Calculated properties

| compound | space group | case | functional | remark | result |
|---|---|---|---|---|---|
| clean monoclinic HfO₂(1̄11) surface | - | C atom (in C9H17HfN2; bonded to 3 H and N; one of 4 alike) of the adsorbed product of the step HfCp(NMe2)3 → Hf(C5H5)(NMe2)2* + NMe2*, adsorbed at an areal density of 0.76/nm² | HSE06 ΔSCF on r2SCAN+rVV10 geometries | not checked against measurements; the product may have lower forms | ΔBE(C 1s) vs. C bonded to 3 H and 1 N in HfCp(NMe2)3(g) 0.02 eV |
| pristine iridium (111) substrate | - | C atom (in C5H5; bonded to H and 2 C, and to Ir of the surface; C-C 1.49 Å, C-surface Ir 2.11 Å) of the adsorbed product of the step RuCp2 → Ru(C5H5)* + C5H5*, adsorbed at an areal density of 0.98/nm² | RPBE ΔSCF on r2SCAN+rVV10 geometries | not checked against measurements; the product may have lower forms | chemical shift of the carbon 1s binding energy relative to C with one H, 2 C and one Ru as neighbours in ruthenocene vapour, with the surface's pre-adsorption work function added -0.69 eV |
| 4H-SiC | P6₃mc | oxygen–hydrogen complex (Oᵢ–Hᵢ), 4H polytype, charge +1, on the C site with 4 Si at 1.88 to 1.90 Å, atom: C with 1 H at 1.09 Å, 1 O at 1.42 Å and 2 Si at 1.83 to 1.84 Å, 1.1 Å from the defect | PBEsol ΔSCF on r2SCAN geometries | such values missed their lab check; it made C-H's shift too negative | C 1s binding energy shift with respect to the corresponding site in the pristine bulk 2.24 eV; C 1s core-level shift with respect to the site-averaged pristine bulk value 2.21 eV |
| pristine platinum (111) substrate | - | C atom (in C5MoO5; bonded to O and Mo, and to Pt of the surface; one of 3 alike) of the adsorbed product of the step Mo(CO)6 → Mo(CO)5* + CO*, adsorbed at an areal density of 0.94/nm² | r2SCAN ΔSCF on r2SCAN+rVV10 geometries | not checked against measurements; the program warned about the relaxation's electronic state; the product may have lower forms | C 1s core-level shift (work function of the adsorbate-free surface added) with respect to C bound to O and Mo in gaseous molybdenum hexacarbonyl -2.19 eV; initial-state part of the C 1s shift (relative to C bonded to O and Mo in gaseous hexacarbonylmolybdenum, after adding the adsorbate-free surface's work function) 0.37 eV; final-state (screening) part of the C 1s shift (relative to C bonded to O and Mo in gaseous hexacarbonylmolybdenum, after adding the adsorbate-free surface's work function) -2.56 eV |
| low quartz (SiO₂) | - | tin–carbon complex (Sn_{Si}–C_{Si}), charge 0, atom: C with 4 O at 1.39 to 1.40 Å, part of the defect | r2SCAN ΔSCF | such values missed their lab check | C 1s core-level binding energy shift relative to substitutional C on the Si site in charge state 0 -0.38 eV; initial-state term of ΔEB(C 1s) (reference: C on the Si site, defect charge 0) -0.28 eV; final-state screening term in ΔEB(C 1s) relative to C_Si(q = 0) -0.10 eV |
| pristine ruthenium (0001) substrate | - | C atom (bonded to 3 H and N, and to Ru of the surface; one of 2 alike) of intact adsorbed Ta(NMe2)5, adsorbed at an areal density of 0.99/nm² | RPBE ΔSCF on r2SCAN+rVV10 geometries | not checked against measurements; at best metastable, as a reacted form is lower | ΔBE(C 1s) vs. C bonded to 3 H and N in Ta(NMe2)5(g), after adding the work function Φ of the adsorbate-free surface -0.54 eV |
| clean (110) surface of RuAl | - | C atom (in C2H5N; bonded to 3 H and N) of reacted Ta(NMe2)5 (split into C8H24N4Ta (on Al and Ru), C2H5N (on Al and Ru) and H (on Ru)), adsorbed at an areal density of 1.00/nm² | RPBE ΔSCF on r2SCAN+rVV10 geometries | not checked against measurements; other products may be lower | ΔBE(C 1s) vs. C bonded to 3 H and N in Ta(NMe2)5(g), after adding the work function Φ of the adsorbate-free surface -0.21 eV |
| sapphire (Al₂O₃) | - | carbon–carbon complex (C_{O}–C_{O}), charge -2, atom: C with 4 Al at 1.89 to 2.05 Å and 1 C at 1.90 Å, part of the defect | PBEsol ΔSCF on r2SCAN geometries | such values missed their lab check; less sure, as charge may have moved towards the hole | C 1s core-level binding energy shift relative to substitutional C on the Al site in charge state +1 -11.00 eV |